Calculated properties

compound  space group  theory  result
BiAgKRb  No. 38  r2SCAN+rVV10  shear modulus 7.7 GPa; Young's modulus 20.3 GPa; Poisson ratio 0.31; density 4.99 g/cm³; hydrostatic bulk modulus 17.8 GPa; universal anisotropy index 2.3
Sc3NiZn2  P4/mmm  r2SCAN  resistivity times mean free path along worst axis 11.9 ×10⁻¹⁶ Ω m²
Gd2SiI2  P-3m1  r2SCAN+rVV10  field gradient Vzz (Gd) 0.132 ×10²¹ V/m²; field gradient's asymmetry (Gd) 0.70; quadrupole coupling size (Gd) 4.05 MHz; highest NQR line (Gd) 2.18 MHz; field gradient Vzz (Si) -0.093 ×10²¹ V/m²; field gradient's asymmetry (Si) 0.28
CoYSi  No. 129  r2SCAN  calculated band gap 0.00 eV
CdTcO4Br  C2/m  r2SCAN  hole mass (along b) 1.5 m_e; hole mass (along a) 5.8 m_e
CaNbPd6  P4/mmm  r2SCAN  absorption of a small sphere in water (400 to 700 nm) 11 μm²/μm³; absorption of a small sphere in water (700 to 1350 nm) 2.4 μm²/μm³
GaPdSi  No. 216  r2SCAN  colour CIELAB (L*) 74; colour CIELAB (a*) 6; colour CIELAB (b*) -8; colour CIELAB (C*) 10
Cr5Al  Cmmm  r2SCAN  distance to the next valence band of its spin 0.00 eV